Computed values

orthorhombic In<sub>2</sub>Sc<sub>3</sub>N<sub>5</sub> (space group No. 71) was studied in GGA-PBEsol, where its theoretical density equals 6.137 g/cm³, its mean nearest-neighbor separation equals 2.246 Å, its lattice parameter a equals 3.229 Å, its b equals 4.553 Å, its cell parameter along the c axis equals 16.00 Å and its average distance between In and its 6 nearest neighbours equals 2.305 Å.
The point defect V<sub>Se</sub> (q = 0) (3-fold site) in a sheet of bismuth triselenide (Bi<sub>2</sub>Se<sub>3</sub>) (35-atom cell) was studied in HSEsol (remark: doubtful), where its ionization potential equals 5.74 eV.
Within PET-OMat-S (machine-learned potential), the (010) face of monoclinic RuCoNi (space group No. 11) (5.1 Å film) is found to have a γ<sub>surf</sub> of 2.50 J m-2.
The (001) face of monoclinic VNbSe<sub>4</sub> (space group No. 14) (8.6 Å film) was studied in GGA-PBEsol, where its vacuum work function equals 5.03 eV.
Within GGA-PBEsol, the (010) face of orthorhombic TiTaSi<sub>4</sub> (space group No. 38) (7.1 Å film) is found to have a density of states within about 0.2 eV of the Fermi energy of 0.452 states/eV per atom.
The (110) face of tetragonal hafnium zirconate (HfZrO<sub>4</sub>) (space group No. 88) (5.4 Å film) was studied in GGA-PBE, where its γ<sub>surf</sub> equals 1.56 J m-2.
Within MACE-MPA-0 (machine-learned potential), the (110) face of β-manganese(II) pyrovanadate (15.3 Å film) is found to have a γ<sub>surf</sub> of 0.47 J m-2.
rhombohedral ScInN<sub>2</sub> (space group No. 166) was studied in GGA-PBEsol, where its mean electronic dielectric constant ε<sub>∞</sub> equals 9.093 and its mean long-wavelength refractive index equals 3.015.